Simulation summary

formula; functional; remark; harmonic free energy of adsorption at 10 Pa (200 °C) [eV]; harmonic free energy of adsorption at 10 Pa (300 °C) [eV]; harmonic free energy of adsorption at 10 Pa (400 °C) [eV]
SiF2(CH3)2 adsorbed on Mo(110); r2SCAN+rVV10//rev-vdW-DF2; the same calculation in rev-vdW-DF2 missed its lab check on binding energies; 0.58; 0.81; 1.04
atomic Cl adsorbed on Si-terminated hexagonal MoSi2(10-11); r2SCAN+rVV10//rev-vdW-DF2; the same calculation in rev-vdW-DF2 missed its lab check on binding energies; -2.71; -2.50; -2.29
CHCOH/Ru(0001); rev-vdW-DF2; this method missed its lab check on binding energies; -2.31; -2.03; -1.76
CH3I adsorbed on Si-terminated C54-TiSi2(111); rev-vdW-DF2; this method missed its lab check on binding energies; 0.56; 0.78; 1.00
AlF₃/Rh(111); r2SCAN+rVV10//rev-vdW-DF2; "the same calculation in rev-vdW-DF2 missed its lab check on binding energies; the slab's lower magnetic state isn't used"; -0.50; -0.26; -0.03